Simulation summary

crystal, space group, system, theory, remark, result
Hf₂TiNb₃O₉N₃, "P2₁, #4", -, "HSE06, of the electrons alone, at long wavelengths", -, n 2.500; n_max − n_min 0.146
HgCdO₂, "R3̄m, #166", -, r2SCAN, -, r2SCAN-calculated ε_inf 4.94
LiCuSb, F-43m, -, r2SCAN, -, total magnetic moment per atom 0.00 μB per atom
BiNiO₃, "P2₁/m, #11", -, r2SCAN+U, -, theoretical density 9.06 g/cm^3; energy relative to the most stable decomposition products 33 meV atom⁻¹
K₄Hf₂(O₂)F₁₀, "Pnnm, #58", -, r2SCAN+rVV10, -, bulk modulus 48 GPa
Co₃Al₂Ge, "P3̄m1, #164", -, r2SCAN+rVV10, -, total magnetic moment per atom 0.28 μB per atom
CsTaAs2, I-42d, (301) surface, r2SCAN, perhaps lowered by a distortion, surface energy σ 0.53 J m-2
Na₃TaSeS₃, "R3c, #161", -, r2SCAN+rVV10, -, average volume per atom 23.5 A^3/atom
NiVO3, P-1, "double counting: following, bands: r2scan, kelvin: 600, wavelength: 633", r2SCAN+DMFT at 600 K with a U on the anions, "as a metal, which may be false", calculated paramagnetic-state gap in the dynamical mean-field theory calculation of optical properties 0.0 eV; DMFT-calculated reflectivity R at λ = 633 nm 14 %; DMFT absorption coefficient at 633 nm 3.2 per μm; ∫σ_DMFT(ω)dω/∫σ_band(ω)dω for ħω below 0.5 eV 2 %; DMFT solar absorptance of a flat metal surface 85 %; DMFT luminous transmittance of a 10 nm thick metallic film 88 %
Co₃NiSi₄, "R3, #146", -, isotropic Eliashberg theory in r2SCAN, -, r2SCAN superconducting transition temperature from isotropic Eliashberg theory 0.0 K
Hf₃TaNi₂, "Fd3̄m, #227", -, "r2SCAN, quasi-harmonic to first order", -, "mean linear thermal expansion coefficient at 300 K from r2SCAN 7.5 ppm/K; mean linear CTE (300–1000 K, r2SCAN) 7.9 ppm/K; thermodynamic Gruneisen parameter γ_th at T = 300 K from the r2SCAN meta-GGA 1.48; thermal pressure coefficient αK_T at 300 K calculated with r²SCAN 3.52 MPa/K"
Sc₄SbSeBr₄, "P3̄m1, #164", -, "r2SCAN, for the best-conducting or the mean polarisation", above a zero of ε1 at 1.38 eV that is too damped to count, first plasmon energy E_p (best-conducting or mean polarisation) 10.57 eV
NaSrCa₂Nb₄O₁₂, "Pm, #6", -, r2SCAN, -, minimum plasma frequency over polarization directions 3.82 eV; ratio of the second-largest to the largest principal plasma energy 0.99; solar absorptance of a flat surface 51 %; visible light transmittance of a film 10 nm thick 96 %; localized surface plasmon resonance quality factor −ε_1/ε_2 at 633 nm 0.30; optical reflectivity at a wavelength of 633 nm 27 %
Cs₂RbGaOS₂, "P2₁/c, #14", (011) surface plane, r2SCAN, -, surface energy σ 0.18 J m-2
Sc₂Mg₃Ga₂B₈, "P6̄m2, #187", -, r2SCAN, -, formation enthalpy -0.33 eV atom⁻¹
MgZnF₄, "Cmmm, #65", temperature: 300, r2SCAN, -, c-axis lattice thermal conductivity at 300 K from the Boltzmann transport equation with r2SCAN 14.37 W/m-K
Li₂Rh₃As, "P3̄m1, #164", -, r2SCAN, -, r2SCAN resistivity of a square wire of width 8 nm at 300 K 20.0 μΩ cm
Pt₇Ga, "Fm3̄m, #225", -, linear response in r2SCAN, -, electron-phonon coupling constant 0.61
BaNb₃O₈, "Amm2, #38", -, r2SCAN, -, minimum plasma frequency over polarization directions 0.95 eV; ratio of the second-largest to the largest principal plasma energy 0.94; solar absorptance of a flat surface 71 %; visible light transmittance of a film 10 nm thick 94 %; localized surface plasmon resonance quality factor −ε_1/ε_2 at 633 nm 0.00; optical reflectivity at a wavelength of 633 nm 8 %
Rb₂TiTe₅, "I4/mcm, #140", -, r2SCAN+rVV10, -, formation enthalpy -0.80 eV atom⁻¹
MgHgCd₂S₄, "I4̄2m, #121", (110) surface plane, r2SCAN, -, surface energy σ 0.46 J m-2
ZrRu₃C, "Pm3̄m, #221", -, r2SCAN, -, total magnetic moment per atom 0.00 μB per atom
Mn2FeSi, F-43m, -, r2SCAN, -, average volume per atom 11.3 A^3/atom
Ni₈Pt, "I4/mmm, #139", -, r2SCAN, -, theoretical density 11.02 g/cm^3; energy relative to the most stable decomposition products 8 meV atom⁻¹; cohesive energy per atom 4.78 eV atom⁻¹; electronic density of states at the Fermi level N(E_F) 1.18 per eV per atom